Computed values

Pd6InSb (P-6m2), Pb substituting for In, 1 in 6
functional: DFT (PBEsol)
substitution energy: 0.91 eV

FeRhCo2 (No. 119)
functional: DFT (PBEsol)
remark: without LO-TO splitting
maximum zone-center phonon frequency (no LO-TO splitting): 266 1/cm